With optB88-vdW//rev-vdW-DF2, we obtain for H2 adsorbed on Ru(0001) precovered with 1.3 cymene per nm² (1.59 nm² cell, cymene: p-cymene) (remark: the same calculation in rev-vdW-DF2 missed its lab check on clean surfaces; an adsorbed state may be short-lived; it may split as it lands; the clean surface's cell may differ in width) an E_ads − E_ads(clean surface), positive if weaker of 0.10 eV. With r2SCAN+rVV10//rev-vdW-DF2, we obtain for NH₂ adsorbed on the Mo(110) surface with 2.3 preadsorbed Cp ligands per nm² (supercell area of 1.75 nm²) (remark: the same calculation in rev-vdW-DF2 missed its lab check on clean surfaces; the clean surface's cell may differ in width) an E_ads − E_ads(clean surface), positive if weaker of 0.14 eV. Calculations on Rh(CH₂CHCH₂)₂ adsorbed on the Rh(111) surface precovered with 5.7 × 10^14 CO/cm² (supercell area of 1.57 nm²) with rev-vdW-DF2 (remark: this method missed its lab check on clean surfaces; the clean surface's cell may differ in width) yield an E_ads − E_ads(clean surface), positive if weaker of -0.18 eV. With optB88-vdW//rev-vdW-DF2, we obtain for H* on EtCp-precovered Ir(111) (1.2 EtCp/nm²) (supercell area of 1.61 nm²) (remark: the same calculation in rev-vdW-DF2 missed its lab check on clean surfaces; the clean surface's cell may differ in width) an E_ads − E_ads(clean surface), positive if weaker of 0.20 eV.